Simulation summary

Calculations on tetragonal ordered Cd0.75Zn0.25S (P-4m2, tetragonal) with GW (G0W0@PBEsol) yield a calculated lowest direct band-gap energy E_dir of 2.035 eV.

Calculations on tetragonal Ag2MgSiSe4 (I-42m, tetragonal) with SevenNet-0 (machine-learned potential) yield a formation energy per atom of -0.51 eV per atom.

Calculations on rhombohedral Sn2Ge5C (R3m, rhombohedral) with PET-MAD-S 1.6 (machine-learned potential) yield an elastic modulus C44 of 3.20 GPa and a Voigt-Reuss-Hill Poisson ratio ν_VRH of 0.364.

When MoO3 (orthorhombic MoO3 type, Pnma) is measured, the formation enthalpy is -1.955 eV/atom (298 K). Calculations on tetragonal MoO3 (molybdic anhydride) (P4/ncc, tetragonal) with r²SCAN+rVV10 yield a formation energy per atom of -2.07 eV per atom.

Calculations on β-hafnium molybdate with HSE06 (remark: without LO-TO splitting) yield a highest Γ-point phonon frequency of 1073 cm-1.

With PBEsol, we obtain for rhombohedral GaBAs2 (R3m, rhombohedral) (at 7.5 GPa) a lowest ω_opt(Γ) (< 0 if imaginary) of 73.98 cm-1.

Calculations on tetragonal Zn2MgCdTe4 (I-4, tetragonal) with PET-OMat-S (machine-learned potential) yield a lowest ω_opt(Γ) (< 0 if imaginary) of 47.97 cm-1, an average lattice thermal conductivity at 300 K of 6.425 W/(m·K), a basal-plane (⊥ c) lattice thermal conductivity at T = 300 K of 6.729 W/(m·K), a lattice thermal conductivity parallel to c (300 K) of 5.817 W/(m·K) and a directionally averaged lattice thermal conductivity at 300 K without isotope scattering of 6.574 W/(m·K).

With LDA, we obtain for HfTaPdSb3 (I212121) a density of states within about 0.4 eV of the Fermi energy of 0.572 states/eV per atom.

With r²SCAN-L, we obtain for tetragonal NiCo2Ti (P4/mmm, tetragonal) a cell volume per atom of 11.6 Å^3/atom.

Calculations on BaCuGa (P-6m2) (on the lattice of BaPdGa) with HSE06 yield a calculated electronic band gap of 0.00 eV.

With HSEsol, we obtain for Ca2IrZnC (P4/mmm) a density of states within about 0.2 eV of the Fermi energy of 0.313 states/eV per atom.

Calculations on hexagonal SnPdSc (P63mc, hexagonal) with PBEsol yield a c-axis resistivity–mean free path product of 6.983 10⁻¹⁶ Ω m², a Voigt-Reuss-Hill Poisson ratio ν_VRH of 0.339, a v_L (polycrystal) of 4.297 km s⁻¹, an aggregate shear-wave velocity V_S of 2.120 km s⁻¹ and a Debye temperature from elastic constants of 264.8 K.

With r2SCAN, we obtain for BeCuGaTe3 (Cm) a lowest ω_opt(Γ) (< 0 if imaginary) of 58.97 cm-1.

With HSE06, we obtain for Nb10CoRh (C2/m) (+1.5% biaxial strain in the (100) plane) a density of states within about 0.4 eV of the Fermi energy of 0.702 states/eV per atom, an E_strained − E_unstrained of 6.330 meV per atom and an average in-plane stress (tensile positive) of 4.041 GPa.

Calculations on Ga2AlN3 (P3m1) (+1% uniaxial strain along [0001]) with vdW-DF3-opt1 yield a cell volume per atom of 11.2 Å^3/atom.

With r²SCAN-L, we obtain for tetragonal Ti2TaZrGe2 (P4mm, tetragonal) a formation energy per atom of -0.56 eV per atom.

Calculations on cubic PdBaTe (F-43m, cubic) with PBEsol yield a cell volume per atom of 29.1 Å^3/atom.

Calculations on rhombohedral GaTlSSe (R3m, rhombohedral) with r²SCAN+D3(BJ) yield a lowest ω_opt(Γ) (< 0 if imaginary) of 19.46 cm-1.

Calculations on trigonal MgCd5S5Se (P3m1, trigonal) with GW (G0W0@r²SCAN) yield a calculated lowest direct band-gap energy E_dir of 2.473 eV.

Calculations on tetragonal ZnCu3V2 (P4/mmm, tetragonal) with HSE06 yield a density of states within about 0.2 eV of the Fermi energy of 0.590 states/eV per atom.

With RPA@PBEsol, we obtain for tetragonal AlFe2 (I4/mcm, tetragonal) (remark: doubtful: it includes the strain energy of another functional's geometry) a formation energy per atom of 0.07 eV per atom.

Calculations on orthorhombic VW3CN (Imm2, orthorhombic) (+3% biaxial strain in the (010) plane) with LDA (VWN) yield a density of states within about 0.2 eV of the Fermi energy of 0.444 states/eV per atom.

With r²SCAN+rVV10, we obtain for ZrVNiSi3 (Amm2) (remark: doubtful: it includes the strain energy of another functional's geometry) a formation energy per atom of -0.49 eV per atom.

Calculations on orthorhombic Al2InP3 (Imm2, orthorhombic) with GLLB-SC (remark: doubtful) yield a m_e* of 0.35 m_0.